LDA run on gamma-Ni2SiO4, phosphorus replacing nickel, site fraction 1/8 finished: net μ_spin per cell = 13 Bohr magnetons, largest on-site spin moment = 1.543 Bohr magnetons
HSE06 run on Ga2Al2PSb3 (010) surface [Cm], 10.5 Å thick film finished: conduction band minimum below the vacuum level = 4.10 eV
vdW-DF2 run on La2YNi2B2N3 (100) surface [I4/mmm], 3.6 Å thick film (remark: doubtful: it includes the strain energy of another functional's geometry) finished: surface formation energy = 1.18 J m-2
r2SCAN+rVV10 run on PbRu2O6 [P-31m], (10-11) surface, 13.4 Å film finished: surface formation energy = 0.71 J m-2